Crystal	Space group	System	Theory	Remark	Result
BaPt2P3	P21/c	Co substituting for Pt (site 1 of 3), 1 in every 8 substituted	PBEsol	doubtful	total spin moment m_s of the cell 0.500 μB; largest atomic spin magnetic moment 0.298 μB
In2Ga2P3As	P3m1	neutral In-on-P antisite (site 5 of 6), 48-atom cell	PBEsol	doubtful	total spin moment m_s of the cell 0.094 μB
Y2CI2	P-3m1	neutral Y vacancy, supercell of 45 atoms	rVV10	doubtful: the moment doesn't fit the electron count, so bands are partly filled on this k-mesh	total spin moment m_s of the cell 2 μB; largest atomic spin magnetic moment 0.399 μB
LaIrSbO6	P312	neutral O vacancy, supercell of 27 atoms	HSE12s	-	total spin moment m_s of the cell 3 μB; largest atomic spin magnetic moment 0.744 μB